Compound; System; Theory; Remark; Shortest bond length Cu-Cu [Å]; Longest bond length Cu-Cu [Å]; Bond length Cu-Cl (to the adsorbate) [Å]; Bond length Cu-Mo (to the adsorbate) [Å]
clean Cu(111); "surface Cu atom (bonded to 9 Cu, and to Cl and Mo of the adsorbate; 0.1 Å above the adsorbate-free surface's top heavy atom) beside intact adsorbed MoO2Cl2, θ = 1.14 nm⁻²"; r2SCAN+rVV10; "partly dissociated, with a bond stretched by over 18%; at best metastable, as a reacted form is lower"; 2.53; 2.59; 2.56; 3.23